DFT results

ordered Cd0.5Zn0.5S (space group P3m1), +2% biaxial strain parallel to (0001), zero out-of-plane strain; Stillinger-Weber (force field); elastic strain energy 10.29 meV atom⁻¹; average in-plane normal stress (+ tensile, − compressive) 3.593 GPa